Simulation summary

formula; system; method; remark; q (E_VBM ≤ EF ≤ E_CBM, In₀.₅Ga₀.₅As) [e]
near-interfacial oxygen vacancy in the Al₂O₃/In₀.₅Ga₀.₅As(110) system; 1.8 Å into the amorphous Al2O3 from interface 2, the lower (110) face of In0.5Ga0.5As against Al2O3, at a site bonded to 3 Al; HISS; "one site in one model; shallow levels aren't counted"; 0.00